Computed values

At the r2SCAN+U level, tetragonal cadmium chromium protactinium oxide (CdCr2PaO8) in I-4m2 shows an average QTAIM atomic volume of Cd of 13.3 Å^3, an average QTAIM atomic volume of Cr of 8.0 Å^3, an average QTAIM atomic volume of Pa of 14.9 Å^3 and an average QTAIM atomic volume of O of 14.2 Å^3. At the DFT (r2SCAN) level, rhombohedral intermetallic Y4CuAg2Zn in R-3m shows a formation energy of -0.30 eV atom⁻¹. According to DFT (r2SCAN), tetragonal barium magnesium silicide (BaMg6Si2) in P4/mmm has a real part of the dielectric constant at a wavelength of 633 nm of -8.7 and an imaginary part of the relative permittivity at 633 nm of 29. According to DFT (r2SCAN), cubic intermetallic BaCaMgIn in F-43m has a shear modulus of elasticity of 15.8 GPa, a Young's modulus of elasticity of 39.4 GPa, a Poisson's ratio of 0.25, a crystallographic density D_x of 3.82 g/cm³, a bulk modulus of 26.1 GPa and a universal elastic anisotropy (A_U) of 2.0. According to DFT (r2SCAN), ScCo4Sb2 in P42/mnm has a number of 3d electrons per scandium atom in filled states of 2.0, a DOS-weighted average of E − E_F over occupied Sc 3d states of -2.28 eV, a number of 3d electrons per cobalt atom in filled states of 7.9, a DOS-weighted average of E − E_F over occupied Co 3d states of -2.34 eV, a number of 5s electrons per antimony atom in filled states of 1.6 and a DOS-weighted average of E − E_F over occupied Sb 5s states of -10.75 eV. According to DFT (r2SCAN), tetragonal iron cobalt copper nitride (FeCo2CuN) in P4/mmm has a free-carrier plasma energy without interband screening of 3.73 eV, a lowest unscreened intraband plasma energy over electric-field directions of 3.34 eV, a lowest plasmon energy of 12.66 eV, a solar absorptance α_s (opaque) of 48 %, a T_vis of a 10 nm film of 24 % and a hyperbolic window width of 0.00 eV. At the hybrid DFT (HSE06) level, rhombohedral SrBiFeTiO6 in R3 shows a calculated minimum vertical gap between the valence and conduction bands of 3.63 eV and a calculated E_g (with SOC) of 3.55 eV. According to DFT (r2SCAN), monoclinic intermetallic Sr3Pd2Al4 in C2/m has a Sr-4d N(E_F) per eV per Sr atom of 0.52, a Pd-4d N(E_F) per eV per Pd atom of 0.16 and an Al-3p N(E_F) per eV per Al atom of 0.64.